Formula; Space group; Case; Functional; Result
Ge₂OF₂; C2/m; -; r2SCAN+rVV10; volume 15.8 Å³ per atom
Zr₂CuSb₃; P4̄m2; compare: mixture; LDA against the same mixture; energy in LDA above the mixture of its competing phases 68 meV per atom
Y₂NbN₃; Immm; -; r²SCAN; volume 13.0 Å³ per atom
Na₃SrB₅O₁₀; P1̄; -; r2SCAN, of the electrons alone, at long wavelengths; "birefringence 0.045; refractive index 1.562"
La₂B₃N₃; P6̄2m; -; r²SCAN; "highest vibration at Γ, without the longitudinal shift 1356 cm⁻¹; lowest optical vibration -681 cm⁻¹"
MgAl₂Te₄; I4̄2m; -; r2SCAN+rVV10; calculated least direct gap 1.97 eV
NaSb₃F₁₀; P6₃; -; G0W0 from r2SCAN (with r2SCAN's spin-orbit coupling added); "calculated least direct gap by G0W0 with spin-orbit coupling 8.19 eV; calculated excess of the least direct gap over the band gap by G0W0 with spin-orbit coupling 0.00 eV"
Sr₂Pd₂GeP; P6̄m2; -; r2SCAN+rVV10; "width of the clear window above the lowest plasmon 0.00 eV; width of the hyperbolic range of photon energy 1.81 eV; chroma C* 10; lightness L* 79; redness a* -2; yellowness b* 10"
NaMgF₃; R3c; -; r2SCAN, for one domain at 0 K; size of the longitudinal piezoelectric coefficient d along c 16.1 pC/N
LiBeP; P6₃mc; -; r2SCAN+rVV10; formation energy -0.62 eV per atom
UCo2B2; I4/mmm; -; r²SCAN; formation energy -0.37 eV per atom
TlWSbO₆; Ima2; -; HSE06; calculated least direct gap 4.36 eV
CsCoRuAs₂; I4̄m2; -; r²SCAN; "density 6.35 g/cm³; energy above competing phases -30 meV/atom; cohesive energy 3.95 eV/atom; states at Fermi level 0.16 per eV per atom"
ZrSeS₂; Pm; -; r2SCAN+rVV10; "density 4.46 g/cm³; energy above competing phases 3 meV/atom; cohesive energy 5.09 eV/atom"
Zn₄SI₆; F4̄3m; -; r2SCAN+rVV10; "density 4.50 g/cm³; energy above competing phases 60 meV/atom; cohesive energy 2.35 eV/atom"
CuPtAsS₂; Cmc2₁; -; r2SCAN+rVV10; calculated band gap 0.00 eV